Computed values

Within WC, tetragonal AgMg2InO4 (No. 121) is found to have an average electron effective mass of 0.19 m_0. Within r²SCAN+D3(BJ), SrSc2O4 (C2/m) is found to have an average electron effective mass of 1.87 m_0. tetragonal La2PtO2 (No. 139) was studied in DFT-r2SCAN (remark: doubtful), where its average electron effective mass equals 0.41 m_0. Within DFT (LDA), rhombohedral ordered Sc0.2Al0.4Ga0.4N (No. 160) (remark: doubtful) is found to have an average electron effective mass of 1.07 m_0. Within DFT-PBEsol, CsAgSnCl6 (P312) is found to have an average electron effective mass of 1.09 m_0. orthorhombic Ca2GeSe4 (No. 40) was studied in DFT-PBEsol, where its average electron effective mass equals 0.39 m_0. trigonal Ge2SnS3Se3 (No. 156) was studied in HLE17 (remark: doubtful: the gap is so narrow that the bands may be inverted), where its average electron effective mass equals 0.44 m_0. Within DFT-PBEsol, triclinic RbCdPBr3Cl3 (No. 1) (remark: doubtful) is found to have an average electron effective mass of 1.80 m_0. Within DFT (LDA), trigonal ordered Ge0.2Si0.8C (No. 156) is found to have an average electron effective mass of 0.36 m_0. Within DFT-r2SCAN, rhombohedral Ag2InBiCl6 (No. 146) (remark: doubtful) is found to have an average electron effective mass of 2.88 m_0. Zr2SSe3 (P-1) was studied in r²SCAN+rVV10 (remark: doubtful), where its average electron effective mass equals 0.46 m_0. Within DFT-HSE06, hexagonal ScTeH (No. 187) (remark: doubtful) is found to have an average electron effective mass of 0.33 m_0. Within r²SCAN+rVV10, Cs2MnCl5Br (I4mm) (remark: doubtful) is found to have an average electron effective mass of 0.90 m_0. Within DFT-HSE06, rhombohedral Nb2Os3Sn2 (No. 160) is found to have an average electron effective mass of 0.31 m_0. Within DFT-r2SCAN, monoclinic ordered Sr0.5Ca0.5I0.25Br1.75 (No. 8) (remark: doubtful) is found to have an average electron effective mass of 0.64 m_0. Within DFT-PBEsol, TiSi3C4 (P-4m2) is found to have an average electron effective mass of 0.37 m_0. BaIn2P2 (R-3m) was studied in mTASK, where its average electron effective mass equals 0.14 m_0. Within DFT-r2SCAN, rhombohedral ordered Cd0.8Zn0.2Se0.4Te0.6 (No. 160) is found to have an average electron effective mass of 0.10 m_0. hexagonal CsKPdGe2 (No. 187) was studied in DFT (LDA), where its average electron effective mass equals 0.30 m_0. monoclinic ordered NaIn2I0.5Cl2.5 (No. 12) was studied in DFT-r2SCAN (remark: doubtful), where its average electron effective mass equals 0.44 m_0. tetragonal LiAg2SbS4 (No. 82) was studied in SOGGA11, where its average electron effective mass equals 0.47 m_0. Within DFT-PBEsol, Mg2Zn3Se3Te2 (R3m) is found to have an average electron effective mass of 0.11 m_0. rhombohedral Mg6HgO7 (No. 166) was studied in DFT-r2SCAN, where its average electron effective mass equals 0.76 m_0. Within v2-sregTM, tetragonal CsRb2TaTe4 (No. 121) is found to have an average electron effective mass of 0.78 m_0.